First-principles data

Compound; Symmetry; Method; Share of the lattice thermal conductivity that is tunnelling between modes at 300 K by the Boltzmann equation in r2SCAN [%]; Ratio of the best direction's lattice thermal conductivity to the worst's at 300 K by the Boltzmann equation in r2SCAN; Lattice thermal conductivity in its worst direction at 300 K by the Boltzmann equation in r2SCAN [W/(m K)]; Mean width of the phonons, as a share of their frequency, at 300 K by the Boltzmann equation in r2SCAN [%]; Mean lattice thermal conductivity at 300 K by the Boltzmann equation in r2SCAN [W/(m K)]; Mean lattice thermal conductivity in r2SCAN at 300 K in grains of 20 nm [W/(m K)]
NaAlTi3O8; Cm; Boltzmann equation in r2SCAN; 13.33; 1.33; 4.73; 2.27; 5.26; 3.05